According to r²SCAN+SOC, orthorhombic CaCO3 in Pnma has a valence-band spin-splitting energy of 0.00 meV, an α (VB spin splitting) of 0.00 eV Å, a conduction-electron spin splitting of 0.00 meV and a spin-splitting coefficient αCB of 0.00 eV Å.

According to r²SCAN+rVV10, triclinic C14H10CuN4O6S2 in P-1 has a splitting between the top valence band and the next same-spin band of 0.20 eV.

According to r2SCAN, orthorhombic Mg2MnAl3 in Cmcm has a mean atomic volume of 17 Å3/atom.

At the r²SCAN+rVV10 level, tetragonal Sr2Ca2Bi2Se in I4/mmm shows a bulk modulus of 36 GPa.

According to r²SCAN+rVV10, trigonal Cs2Sn(NH2)6 in P-3 has a C11 of 31.3 GPa, a C12 of 8.8 GPa, a C13 of 12.3 GPa, a C33 of 30.7 GPa, a C44 of 10.9 GPa and a C14 of 1.7 GPa.

According to r2SCAN, tetragonal HfV2Ru5B2 in P4/mbm has a DOS(EF) of 0.25 per eV per atom.

At the r2SCAN level, orthorhombic LiMg2ReN4 in Pmn2_1 shows a NN Re–N separation of 1.80 Å, a NN Mg–N separation of 2.05 Å and a NN Li–N separation of 2.09 Å.

According to r2SCAN, wurtzite-kesterite Ag2ZnSiS4 has a m*h,b of 0.93 m0, a valence-band hole effective mass at an angle of 2° to the reciprocal axis c* of 1.1 m0 and a mh at 2° to [100] of 1.6 m0.

At the r2SCAN level, tetragonal Y2ZnGa9 in P4/mmm shows an interband contribution to ε2 at 3 eV of 13 and an interband contribution to ε2 at 5 eV of 4.7.

At the r²SCAN+rVV10 level, monoclinic GeNTe in C2/m shows a C46 of 0.1 GPa.

According to r2SCAN, tetragonal TaNi9Si2 in P4/mmm has a bare intraband plasma frequency ħω_p of 2.29 eV, a lowest bare plasma energy over all polarisations of 1.23 eV, a lowest plasmon energy of 19.33 eV, a Q_LSP (−ε′/ε″) at 633 nm of 0.18, a solar absorptance αs (opaque) of 38 % and a visible transmittance T_vis at a film thickness of 10 nm of 17 %.

According to r2SCAN, orthorhombic LiIrPt2 in Cmmm has a number of electrons in occupied 5d states per Ir atom of 7.9, a normalized first moment of the occupied Ir 5d projected density of states about EF of -3.18 eV, a number of electrons in occupied 5d states per Pt atom of 9.0 and a normalized first moment of the occupied Pt 5d projected density of states about EF of -3.56 eV.

At the r2SCAN level, stage-1 CsC8 shows a C11 of 594 GPa, a C12 of 84.7 GPa, a C13 of 1.3 GPa, a C33 of 58.0 GPa and a C44 of 4.5 GPa. Measurements on it find a C44 of 3.07 GPa (stage-1, 295 K, from TA phonon dispersion slope, inelastic neutron scattering).

At the r2SCAN level, monoclinic Ba2PtPuO6 in C2/m shows a magnitude of the spin contribution to the plutonium magnetic moment in the presence of SOC of 1.97 Bohr magnetons and a total spin moment M_spin with spin–orbit coupling (SOC) of 1.92 μB per formula unit.

According to r²SCAN+rVV10, triclinic Rb2AsCl3F2 in P-1 has a mh at 7° to [100] of 2.7 m0 and a hole mass 7° off the (010) normal of 2.9 m0.

At the r2SCAN level, UPd2Al3 in P6/mmm shows a density of states at the Fermi level with spin-orbit coupling of 0.40 per eV per atom.

At the r2SCAN level, orthorhombic Y5Co2Sb in Fmmm shows a number of electrons in occupied 5p states per Sb atom of 3.9 and a normalized first moment of the occupied Sb 5p projected density of states about EF of -3.21 eV.

At the r²SCAN+rVV10 level, Ga2SnBi2 in I4/mmm shows a CIELAB lightness of 93, a CIELAB a* (+ red, − green) of 0.00, a CIELAB b* (+ yellow, − blue) of 4 and a C* (CIELAB color) of 4.

According to r2SCAN, tetragonal Mg4RhAg3 in P4/mmm has a wavelength of the reflectance dip of 520 nm and a reflectance at the dip minimum of 66 %.

According to r²SCAN+rVV10, monoclinic Tl3DySb2S6 in C2/m has a NN Dy–S separation of 2.74 Å, a NN Sb–S separation of 2.75 Å and a NN Tl–S separation of 3.18 Å.

According to HSE06, trigonal PbHfCl6 in P-31c has a calculated direct band gap of 4.98 eV, a calculated Eg^SOC of 4.54 eV and a calculated lowest direct energy gap with spin–orbit effects of 4.56 eV.

According to r2SCAN, Mg4NiGa in I4/mcm has an interband contribution to ε2 at 0.5 eV of 54, an interband contribution to ε2 at 0.75 eV of 59, an interband contribution to ε2 at 1 eV of 45, an interband contribution to ε2 at 1.25 eV of 30, an interband contribution to ε2 at 1.5 eV of 26 and an interband contribution to ε2 at 2 eV of 15.

According to r2SCAN, monoclinic PdRhTiSe4 in Cm has a C46 of -2.6 GPa.

According to r2SCAN, tetragonal YNi4Ga8 in I4/mmm has a number of electrons in occupied 4p states per Ga atom of 2.2 and a normalized first moment of the occupied Ga 4p projected density of states about EF of -4.47 eV.